Computed values

Formula & Symmetry & Functional & Thermal pressure coefficient αK_T at 300 K calculated with r²SCAN [MPa/K] & Thermodynamic Grüneisen parameter at 300 K calculated using r²SCAN with van der Waals interactions & Average linear thermal expansion coefficient at 300 K (dispersion-corrected r2SCAN) [ppm/K] \\
\hline
cubic Laves phase LaAl2 & Fd-3m & r²SCAN+rVV10, quasi-harmonic to first order & 2.36 & 1.34 & 11.21 \\